Calculated properties

A sheet of O₂PbSn was studied in MS2, where its hole mass (harmonic mean over directions) equals 3.849 m_e. Within r2SCAN+rVV10, AlBN₂ (Cm, No. 8) ((001) in-plane biaxial strain of +0.5%) (remark: doubtful) is found to have a hole mass (harmonic mean over directions) of 0.953 m_e. Within PBE+D3(BJ), PtS₅SeSn₂ (Cm, No. 8) ((100) in-plane biaxial strain of +1%) is found to have a hole mass (harmonic mean over directions) of 0.495 m_e, an energy relative to the unstrained cell of 1.132 meV/atom and a mean in-plane stress, positive in tension of 0.900 GPa. Within vdW-DF, GaBN2 (P-62m) (at 1 GPa) is found to have a hole mass (harmonic mean over directions) of 1.188 m_e. AlBP2 (P3m1) (+2% biaxial strain in the (0001) plane, other dimensions held) was studied in r2SCAN meta-GGA, where its hole mass (harmonic mean over directions) equals 0.415 m_e, its energy relative to the unstrained cell equals 9.719 meV/atom and its mean in-plane stress, positive in tension equals 4.768 GPa. Cl₆LiNb (R3̄, No. 148) (-2.4% [0001] uniaxial strain, lateral dimensions fixed) was studied in DFT (PBEsol), where its hole mass (harmonic mean over directions) equals 0.907 m_e, its energy relative to the unstrained cell equals 3.000 meV/atom and its uniaxial stress, positive in tension equals -1.115 GPa. O₈ScTa₂Y (P2, No. 3) (uniaxial [100] strain of -0.75%) was studied in DFT-LDA (remark: doubtful), where its hole mass (harmonic mean over directions) equals 2.086 m_e. Within r2SCAN meta-GGA, CO₈Si₃ (C2, No. 5) is found to have a hole mass (harmonic mean over directions) of 2.224 m_e. ordered SnS₀.₂₅Se₀.₇₅ (Pm, No. 6) (uniaxial [001] strain of -1%) was studied in rev-vdW-DF2 (remark: doubtful), where its hole mass (harmonic mean over directions) equals 0.344 m_e. ordered In₀.₄Ga₀.₆N (R3m, No. 160) was studied in r2SCAN meta-GGA, where its hole mass (harmonic mean over directions) equals 0.286 m_e. Within GLLB-SC, S₅SeZn₆ (P3m1, No. 156) is found to have a hole mass (harmonic mean over directions) of 0.463 m_e. NaZnHCl2 (Pmmm) (at 10 GPa) was studied in DFT (PBEsol), where its hole mass (harmonic mean over directions) equals 0.975 m_e.